Simulation summary

When dissociative electron attachment to gas-phase SiCl(NH3) producing SiCl⁻ and NH3 is calculated with PBE0-D3(BJ)//ωB97X-D3(BJ) (remark: not checked against measurements), the minimum energy thermochemically required for the reaction at 0 K is -0.34 eV. We ran RPBE on Al substituting for Sc at the coincidence interface of Al3Sc(111) with Si-terminated 3C-SiC(111) (1 antisite/1.16 nm², 4:13 surface-cell match, twist angle 13.9°, strain in SiC of 4.1% and 4.1%) (remark: the same calculation in r2SCAN missed its lab check; an idealized interface, with no sites tried inside the SiC; the conductor would break within itself first; includes a transfer of charge that parted faces wouldn't have) and found that its Rice–Wang change in the work of separation per antisite atom on the SiC fracture surface (negative if embrittling) is -0.24 eV. We ran r2SCAN+rVV10 on rescaled rev-vdW-DF2 geometries on Ti substituting for one Si atom in the outermost atomic layer of Si-terminated PtSi(011) (axis convention b < a < c) (remark: the same calculation in rev-vdW-DF2 missed its lab check on pure metals; magnetic, but relaxed without spin) and found that its substitution energy E_sub (Ti on the Si site, elemental solid reference states) is 0.43 eV and its E_seg (vs. equivalent site 5.1 Å deep, negative when this site is preferred) is 0.21 eV. When monoclinic β-Ga2O3 (C2/m) with 8.33% of the Ga atoms replaced by Sc (3.2×10²¹ cm⁻³) (periodic neutral impurity centers, 6 O in the first coordination shell, pristine r2SCAN lattice vectors, non-SOC calculation) is calculated with HSE06 on r2SCAN geometries (remark: this method missed its lab check), the calculated doped-minus-undoped band gap difference using the host-like band edges is 0.306 eV.